Simulation summary

monoclinic BaN$_6$ in P2$_1$/m, (010) slab, 10.8 Å film | DFT (PBEsol) | computed smallest direct gap 3.808 eV